Simulation summary

* (001)-oriented SnIrS surface [P21/c], S-terminated, with Sn beneath: r²SCAN change in distance of the outermost S atoms from the slab midplane on relaxation -0.43 Å
* Zr3GeO8 [I-42m], antimony on the germanium site: HSE (+1/-1) transition level above the valence band 3.99 eV, (+1/-1) transition level below the conduction band 1.73 eV
* LaAs2 [Cc], S on As's site, site 4a at 0.2 0.38 0.1: HSE (remark: further charges may be stable) (+1/0) donor level above the valence band 1.04 eV, (+1/0) donor level below the conduction band 0.01 eV
* Sc0.75Hf0.25CoGe [Pnma], configurationally random alloy: r²SCAN E_form -0.67 eV/atom